DFT results

* ScCo4Zn (F-43m), neutral Co-on-Sc antisite defect, 24 atoms/cell: r2SCAN+rVV10 electronic DOS in a window of about ±0.4 eV centered on the Fermi energy 0.887 states/eV per atom, degree of spin polarisation around EF -59.85 %, total spin moment per cell 27.34 Bohr magnetons, maximum site-projected spin moment 2.058 Bohr magnetons